Computed values

Task: estimate the r2SCAN result for Zr3Si in No. 62.
Answer: imaginary part of the dielectric constant due to interband transitions at 3 eV 14 and imaginary part of the dielectric constant due to interband transitions at 5 eV 8.9

Q: What does r2SCAN give for SnHfMg14 in No. 38?
A: The plasma energy is 4.18 eV, the v_F,rms is 5.91 ×10⁵ m/s, the ρλ is 17.9 ×10⁻¹⁶ Ω m², the ω_p,min is 3.71 eV, the ω_p,max is 4.44 eV and the product of bulk resistivity and mean free path (ρ_0λ) along the optimal axis is 16.4 ×10⁻¹⁶ Ω m².

Q: What does r2SCAN+rVV10 give for LaTl2RbI6 in No. 146?
A: The n(Rb 4p) per atom summed over filled states is 6.0, the occupied Rb 4p band centre relative to the VBM is -10.17 eV, the n(Tl 6s) per atom summed over filled states is 2.0, the occupied Tl 6s band centre relative to the VBM is -3.86 eV, the n(Tl 6p) per atom summed over filled states is 0.9 and the n(La 5d) per atom summed over filled states is 1.7.

Task: estimate the r2SCAN result for Zn2Au5Ag5 in No. 12.
Answer: avg. Bader vol. (Ag) 16.1 Å3, avg. Bader vol. (Au) 19.5 Å3 and avg. Bader vol. (Zn) 12.1 Å3

Task: estimate the r2SCAN result for Ir2RhFe2Y2B4 in No. 69.
Answer: n(Ir 5d) per atom summed over filled states 7.8, barycentre of the filled part of the Ir 5d band referenced to the Fermi energy -4.33 eV, n(B 2p) per atom summed over filled states 2.6 and barycentre of the filled part of the B 2p band referenced to the Fermi energy -4.28 eV

Q: What does r2SCAN+rVV10 give for C17H20F2N4O3S in No. 1?
A: The mean Bader charge on carbon atoms is 0.25 e, the mean Bader charge on hydrogen atoms is 0.09 e, the mean Bader charge on oxygen atoms is -1.29 e, the mean Bader charge on nitrogen atoms is -0.97 e, the mean Bader charge on sulfur atoms is 3.13 e and the mean Bader charge on fluorine atoms is -0.70 e.

Task: estimate the r2SCAN result for Rh2Cd5 in Pbam.
Answer: absorption cross section per particle volume (C_abs/V) for a small sphere immersed in water, 400 to 700 nm 17 μm²/μm³ and absorption cross section per particle volume (C_abs/V) for a small sphere immersed in water, 700 to 1350 nm 6.3 μm²/μm³

Task: estimate the r2SCAN+rVV10 result for LaBa3Te4 in No. 65.
Answer: ε_1 at 633 nm 4.6 and imaginary relative permittivity (2nk) at 633 nm 0.38

Q: What does r2SCAN give for Ta2Nb4In3C3 in C2/c?
A: The n(In 5p) per atom summed over filled states is 2.2, the barycentre of the filled part of the In 5p band referenced to the Fermi energy is -3.48 eV, the n(C 2p) per atom summed over filled states is 3.2 and the barycentre of the filled part of the C 2p band referenced to the Fermi energy is -4.96 eV.

Q: What does r2SCAN + SOC give for Sr4SbTe2Br in No. 139?
A: The valence-band spin-splitting energy is 0.00 meV, the α (VB spin splitting) is 0.00 eV Å, the conduction-electron spin splitting is 0.00 meV and the conduction band spin splitting parameter α_c is 0.00 eV Å.

Q: What does r2SCAN give for SnNi8Sc3 in No. 160?
A: The n(Sc 3d) per atom summed over filled states is 2.0, the barycentre of the filled part of the Sc 3d band referenced to the Fermi energy is -2.40 eV, the n(Ni 3d) per atom summed over filled states is 8.9, the barycentre of the filled part of the Ni 3d band referenced to the Fermi energy is -2.03 eV, the n(Sn 5s) per atom summed over filled states is 1.4 and the barycentre of the filled part of the Sn 5s band referenced to the Fermi energy is -8.47 eV.

Task: estimate the r2SCAN result for Sn21O6(OH)14Cl16 in R32.
Answer: hole eff. mass (ab plane) 20 m₀ and hole effective mass along c 15 m₀